hexagonal lanthana in P3̄m1, nickel substitutional on lanthanum, defect charge 0, electron spin 3/2, point symmetry close to C_3v by r²SCAN on HSE06 geometries -> integrated spin density summed over all La sites 0.03 electrons, integrated spin density summed over all Ni sites 1.96 electrons, integrated spin density summed over all O sites 1.01 electrons